{"compound": "LiInGa4Se8", "space_group": "P-42m, no. 111", "method": "HSE", "calculated band-gap energy [eV]": 1.8}
{"compound": "Fe6GaGe", "space_group": "P-6m2, no. 187", "system": "(0001) biaxial strain, ε = -3%", "method": "EV93", "calculated band-gap energy [eV]": 0.0}
{"compound": "Ag4AlGa3S8", "space_group": "C2", "method": "r²SCAN", "calculated band-gap energy [eV]": 1.8}
{"compound": "CoPt4", "space_group": "I4/mmm", "system": "spins alternating (101) planes", "method": "GGA-PBEsol", "calculated band-gap energy [eV]": 0.0}